Calculations on RuIrO4 (Cmmm) with LDA (VWN) yield a calculated E_g of 0.00 eV. With LDA, we obtain for the (11-20) surface of CsInVCl6 (P312) (13.0 Å film) (remark: not the ground state) an electron affinity of 4.25 eV. With PBEsol, we obtain for Ti3Fe2Al (P4/mmm) a DOS near E_F (about ±0.4 eV) of 0.801 states/eV per atom. Calculations on a (10-10)-oriented NiSn surface (P63/mmc) (13.6 Å film) with r2SCAN+rVV10 yield an E_vac − E_F of 4.34 eV. Calculations on LaYPd2 (P4/mmm) with r2SCAN yield a DOS near E_F (about ±0.4 eV) of 0.732 states/eV per atom. Calculations on a (11-20)-oriented NbAu2 surface (P6/mmm) (9.2 Å film) with HSE06 yield an E_vac − E_F of 4.97 eV. With HSE06, we obtain for W at the Al position in chalcopyrite CuAlS2 (1 in 8) a calculated E_LUMO − E_HOMO of 1.116 eV, a total magnetization of the cell of 1 μB and a largest atomic spin magnetic moment of 0.598 μB. Calculations on neutral F at an interstitial site in YSc3In2N6 (P3m1) (48-atom cell, from the pure elements) with r2SCAN+D3(BJ) yield a ΔE_f of 0.09 eV.